Computed values

r2SCAN meta-GGA predicts that HfVPd6 in P4/mmm, No. 123 has a 400–700 nm absorption cross section per volume of a sphere in water in the small-particle limit of 7.8 μm²/μm³ and a 700–1350 nm absorption cross section per volume of a sphere in water in the small-particle limit of 2.7 μm²/μm³.
r2SCAN meta-GGA gives LaY5Se6 in C2/m, No. 12 an interband imaginary permittivity ε″ at 3 eV of 1.3 and an interband imaginary permittivity ε″ at 5 eV of 6.2.
r2SCAN meta-GGA gives LaAg6Ga2 in P4/mmm, No. 123 a spectral width of the hyperbolic regime of 0.00 eV and an avg. Im ε_inter for λ from 800 to 2500 nm of 48.
r2SCAN shifted to the HSE06 gap gives Tl2ScF5 in C2/c, No. 15 an energy at which direct absorption first reaches 1 per micrometre of 5.38 eV, a calculated onset energy in excess of the band gap Eg of 0.35 eV, an energy at which direct absorption first reaches 10 per micrometre of 5.67 eV, a direct absorption coefficient at 589 nm of 0.00 per μm and a theoretical maximum power conversion efficiency of a 0.5 μm thick solar cell from direct absorption of 0.0 %.